Computed values

CrF4 in P21/c by r²SCAN+U+rVV10 shifted to the HSE06 gap => refractive index in the long-wavelength limit 1.78, high-frequency dielectric constant 3.16, real part of the complex refractive index at 589 nm 1.84, long-wavelength Δn 0.325, birefringence Δn at 589 nm 0.377, direct absorption onset at α = 1 μm⁻¹ 2.85 eV
RbLi₂PSe₄ in I-42m by r²SCAN+rVV10 shifted to the HSE06 gap => refractive index in the long-wavelength limit 2.18, high-frequency dielectric constant 4.75, real part of the complex refractive index at 589 nm 2.29, long-wavelength Δn 0.040, birefringence Δn at 589 nm 0.046, direct absorption onset at α = 1 μm⁻¹ 3.34 eV
Ga₂Se₅ in C2/m by r²SCAN+rVV10 shifted to the HSE06 gap => refractive index in the long-wavelength limit 3.08, high-frequency dielectric constant 9.50, real part of the complex refractive index at 589 nm 3.66, long-wavelength Δn 0.898, birefringence Δn at 589 nm 1.574, direct absorption onset at α = 1 μm⁻¹ 2.39 eV
RbAgCoCl₆ in C2 by r²SCAN+U+rVV10 shifted to the HSE06 gap => refractive index in the long-wavelength limit 2.13, high-frequency dielectric constant 4.53, real part of the complex refractive index at 589 nm 2.88, long-wavelength Δn 0.212, birefringence Δn at 589 nm 1.102, direct absorption onset at α = 1 μm⁻¹ 1.59 eV
Tl₃Y₂BiSe₆ in C2/m by r²SCAN shifted to the HSE06 gap with spin–orbit coupling => refractive index in the long-wavelength limit 3.18, high-frequency dielectric constant 10.1, real part of the complex refractive index at 589 nm 4.04, long-wavelength Δn 0.120, birefringence Δn at 589 nm 0.031, direct absorption onset at α = 1 μm⁻¹ 1.62 eV
Li₂Mg₃MnO₆ in C2/m by r²SCAN+U shifted to the HSE06 gap => refractive index in the long-wavelength limit 1.98, high-frequency dielectric constant 3.93, real part of the complex refractive index at 589 nm 2.05, long-wavelength Δn 0.065, birefringence Δn at 589 nm 0.077, Abbe number V_d 18
AuTaF₆ in R-3 by r²SCAN shifted to the HSE06 gap with spin–orbit coupling => refractive index in the long-wavelength limit 1.61, high-frequency dielectric constant 2.61, real part of the complex refractive index at 589 nm 1.64, long-wavelength Δn 0.043, birefringence Δn at 589 nm 0.052, Abbe number V_d 28
NaPmCr₂O₈ in I-4m2 by r²SCAN shifted to the HSE06 gap => refractive index in the long-wavelength limit 2.07, high-frequency dielectric constant 4.27, real part of the complex refractive index at 589 nm 2.15, long-wavelength Δn 0.121, birefringence Δn at 589 nm 0.131, Abbe number V_d 16